r²SCAN run on MgGa9Al2 [P6/mmm] finished: average QTAIM charge of Mg = 1.44 e, average QTAIM charge of Ga = -0.32 e, average QTAIM charge of Al = 0.74 e
r²SCAN run on Al3BaPd2 [Cmcm, orthorhombic] finished: average QTAIM charge of Ba = 1.12 e, average QTAIM charge of Pd = -2.19 e, average QTAIM charge of Al = 1.09 e
r²SCAN run on BrCdO4Tc [C2/m, monoclinic] finished: average QTAIM charge of Cd = 1.32 e, average QTAIM charge of Tc = 2.63 e, average QTAIM charge of O = -0.86 e, average QTAIM charge of Br = -0.52 e
r²SCAN run on indium metal (In) [Fmmm, orthorhombic] finished: average QTAIM charge of In = 0.00 e
r²SCAN run on YVO4 [Cmcm] finished: average QTAIM charge of Y = 2.32 e, average QTAIM charge of V = 2.27 e, average QTAIM charge of O = -1.15 e
r2SCAN+rVV10 run on CdFrLiPo2 [I-4m2, tetragonal] finished: average QTAIM charge of Fr = 0.76 e, average QTAIM charge of Li = 0.88 e, average QTAIM charge of Cd = 0.39 e, average QTAIM charge of Po = -1.01 e
r²SCAN run on Au3Hf [I4/mmm, tetragonal] finished: average QTAIM charge of Hf = 1.94 e, average QTAIM charge of Au = -0.65 e
r²SCAN run on CsH2N [P1, triclinic] finished: average QTAIM charge of Cs = 0.82 e, average QTAIM charge of N = -1.31 e, average QTAIM charge of H = 0.25 e
r2SCAN+rVV10 run on CaCl2CsI [P4/mmm, tetragonal] finished: average QTAIM charge of Cs = 0.86 e, average QTAIM charge of Ca = 1.57 e, average QTAIM charge of I = -0.76 e, average QTAIM charge of Cl = -0.83 e
r²SCAN run on Cs2TiTa6O18 [P-3m1] finished: average QTAIM charge of Cs = 0.92 e, average QTAIM charge of Ti = 2.43 e, average QTAIM charge of Ta = 3.01 e, average QTAIM charge of O = -1.24 e
r2SCAN+rVV10 run on B2O6Pu [C2, monoclinic] finished: average QTAIM charge of Pu = 2.81 e, average QTAIM charge of B = 2.43 e, average QTAIM charge of O = -1.28 e
r²SCAN run on Ti2AgAl [P4/mmm] finished: average QTAIM charge of Ti = 0.94 e, average QTAIM charge of Ag = -1.02 e, average QTAIM charge of Al = -0.86 e
r²SCAN run on Bi7LaO24Ti6 [P1, triclinic] finished: average QTAIM charge of La = 2.18 e, average QTAIM charge of Bi = 1.99 e, average QTAIM charge of Ti = 2.31 e, average QTAIM charge of O = -1.25 e
r²SCAN run on AlFeIr2 [P4/mmm, tetragonal] finished: average QTAIM charge of Ir = -1.55 e, average QTAIM charge of Fe = 0.85 e, average QTAIM charge of Al = 2.25 e
r²SCAN run on HO4STl [P21/m, monoclinic] finished: average QTAIM charge of Tl = 0.89 e, average QTAIM charge of H = 0.66 e, average QTAIM charge of S = 4.05 e, average QTAIM charge of O = -1.40 e
r2SCAN+rVV10 run on NaTl2InI4 [P2/m] finished: average QTAIM charge of Na = 0.87 e, average QTAIM charge of Tl = 0.58 e, average QTAIM charge of In = 0.62 e, average QTAIM charge of I = -0.67 e
r²SCAN run on LiSb4F13 [I-4] finished: average QTAIM charge of Li = 0.95 e, average QTAIM charge of Sb = 2.26 e, average QTAIM charge of F = -0.77 e
r²SCAN run on La5Rh4 [Pnma, orthorhombic] finished: average QTAIM charge of La = 1.23 e, average QTAIM charge of Rh = -1.54 e
r²SCAN run on Cu4LaNi2 [I4/mmm, tetragonal] finished: average QTAIM charge of La = 1.39 e, average QTAIM charge of Ni = -0.21 e, average QTAIM charge of Cu = -0.25 e
r2SCAN+U run on Cu9H2O20P4 [P-1, triclinic] finished: average QTAIM charge of Cu = 1.28 e, average QTAIM charge of H = 0.63 e, average QTAIM charge of P = 3.87 e, average QTAIM charge of O = -1.41 e
r2SCAN+rVV10 run on Cs2HgIn2Cl6 [P-1] finished: average QTAIM charge of Cs = 0.88 e, average QTAIM charge of Hg = 0.02 e, average QTAIM charge of In = 1.15 e, average QTAIM charge of Cl = -0.68 e
r²SCAN run on Nb2W3Mo2 [R-3m] finished: average QTAIM charge of Nb = 0.74 e, average QTAIM charge of W = -0.38 e, average QTAIM charge of Mo = -0.17 e
r²SCAN run on Al3NiSc3Sn2 [P-62m, hexagonal] finished: average QTAIM charge of Sc = 1.47 e, average QTAIM charge of Ni = -2.83 e, average QTAIM charge of Al = 0.89 e, average QTAIM charge of Sn = -2.13 e
r²SCAN run on Pd8PtZn2 [C2/m, monoclinic] finished: average QTAIM charge of Pd = -0.11 e, average QTAIM charge of Pt = -0.39 e, average QTAIM charge of Zn = 0.62 e